fluorinated monoclinic HfO2(001), with 7.6 bridging F per nm², surface Hf atom (bonded to 4 O, 2 F and H; 1.1 Å below the adsorbate-free surface's top heavy atom) beside intact adsorbed SiH4, coverage 0.95 per nm²; PBEsol ΔSCF on r2SCAN+rVV10 geometries (remark: its lab check passed, but had no case like this; one of several forms of this termination; the surface is metastable, as it has a lower form; its calibration, in a metal, may not carry over; less sure for a transition metal in a compound); core-level Hf 4f7/2 binding energy (from the vacuum level of the adsorbate-free surface, calibrated to one measured line): 22.28 eV